Calculated properties

crystal, space group, system, method, remark, result
platinum, "Fm-3m, #225", "iodine interstitial migration, the diffusing iodine pushes a host platinum atom off its site and takes its place along the way", r²SCAN + harmonic transition-state theory, "not checked against measurements; run without spin, though r2SCAN would give the crystal moments; the small cell strains the interstitial, raising its energy; the small cell strains the saddle, raising its energy; one saddle of the network is mostly a move of host atoms, with an assumed prefactor; most of the impurity would be trapped at vacancies, so a measured diffusivity would be lower", "log10 of the diffusion coefficient in m²/s at 100 °C -12.9; log10 of the diffusion coefficient in m²/s at 400 °C -9.9; log10 of the diffusion coefficient in m²/s at 800 °C -8.6; Arrhenius activation energy E_a of diffusion at 400 °C 0.49 eV; log10 D_0 (D_0 in m²/s, T = 400 °C) -6.2"
chlorinated m-HfO2(-111) with 9.2 Cl/nm², -, "ligand transfer Cl* + Htfac → tfac* + HCl (tfac = trifluoroacetylacetonate), which hands tfac to a top Hf atom (originally bonded to 4 O and 3 Cl), lateral cell area of 1.31 nm²", ωB97M-V//r²SCAN+rVV10, not checked against measurements; a far lower form of the product probably exists; includes the strain of a crowded layer, "energy of reaction between the separated reactants and the separated products 0.30 eV; reaction energy with products still adsorbed, relative to the separated reactants 0.10 eV; product desorption energy 0.20 eV"
densified vitreous SiO2, -, "reaction Si-O + H2 → Si-H + H-O of one molecule with one Si-O bond, single 1.65 Å bond picked for low TS energy, attacked Si 4-fold coordinated by O, leaving O 2-fold coordinated by Si, bond angle at that O 124°", r²SCAN+rVV10, the glass is a bond-switching model, zero-point energy correction to the pre-reaction complex energy (relative to the free gas and the empty glass) 0.14 eV; zero-point vibrational energy (ZPVE) correction to the saddle-point energy relative to the free molecule and the gas-free glass 0.12 eV; change in zero-point energy on reaction (from the free molecule and the empty glass) 0.27 eV
Co at the Σ3 (112)[1-10] symmetric tilt grain boundary in fcc Cu, -, "substituting for Cu, 1.6 solute atoms per nm²", DFT-PBEsol, the solute's site lies off the boundary plane, Co dopant magnetic moment 1.30 μB
Al, Fm-3m, "N-N pair (interstitial N), 108-site supercell, 3.20 Å apart, sharing no host neighbours, each N beside 4 Al", RPBE on rescaled r²SCAN geometries, "not checked against measurements; the interaction reaches far, so further shells and periodic images may matter", "E_bind (> 0 attractive, < 0 repulsive) 0.122 eV"
SiH2I2* → SiH2I* + I* on Co/Si-terminated CoSi(100) with 4.3 preadsorbed PF3 per nm², -, simulation cell of 1.17 nm² in the surface plane, RPBE//rev-vdW-DF2, "only an estimate, as no saddle converged; it binds differently on the clean surface", "change in transition-state energy from the clean surface, with both energies relative to the gas 3.67 eV"
tantalum trialuminide, "I4/mmm, #139", "D0₂₂ structure, uniaxial strain normal to (110), lateral dimensions fixed", DFT-r2SCAN, -, length of the most stretched Ta–Al bond at 0% tensile strain 2.710 Å; length of the most stretched Ta–Al bond at 1.2% tensile strain 2.743 Å; length of the most stretched Ta–Al bond at 3% tensile strain 2.792 Å; length of the most stretched Ta–Al bond at 6% tensile strain 2.873 Å; length of the most stretched Ta–Al bond at 9% tensile strain 2.954 Å; length of the most stretched Ta–Al bond at 12% tensile strain 3.036 Å
WOCl4 on the bare molybdenum (110) surface, -, "coverage 0.89 per nm², reacted: split into WOCl3 (on Mo) and Cl (on Mo), 1 W-Cl bond opened", r²SCAN+rVV10, this method missed its lab check; other products may be lower, reactive adsorption energy relative to the gas-phase molecule (negative = exothermic) -6.54 eV